{"formula": "orthorhombic AuCuSn2", "sg": "#58", "case": "(100) surface plane, slab thickness = 10.5 Å", "xc": "PBEsol", "surface energy σ [J/m²]": 1.1}
{"formula": "orthorhombic CuVSSe", "sg": "#25", "case": "Cd substitutional on vanadium (Cd_V), 12.5% Cd doping", "xc": "PBEsol", "a-axis length [Å]": 3.871, "b [Å]": 3.880, "c-axis length [Å]": 5.263, "mean distance between the dopant and its 4 nearest neighbours [Å]": 2.558, "lattice volume change on a per-atom basis [%]": 1.130}
{"formula": "monoclinic CoNiAl2", "sg": "#4", "xc": "r2SCAN", "a-axis length [Å]": 4.562, "b [Å]": 4.556, "c-axis length [Å]": 4.569, "ρ_calc [g/cm^3]": 6.001, "average nearest-neighbor distance [Å]": 2.375, "∠(a, c) of the conventional cell [degrees]": 90.29}
{"formula": "trigonal In2GaSb3", "sg": "#156", "case": "Sn substitutional on Ga (SnGa), substituted fraction x = 1/4", "xc": "r2SCAN", "substitution energy [eV]": 0.8}